- CoSi2 (cobalt disilicide) [Fm-3m], substrate-free layer, 1.88 nm thick, parallel to the (110) plane, thickness of 10 atomic planes: r²SCAN relaxed interlayer distance between layers 1 and 2 from the top 1.830 Å, relaxed interlayer distance between layers 2 and 3 from the top 1.888 Å, relaxed interlayer distance between layers 3 and 4 from the top 1.872 Å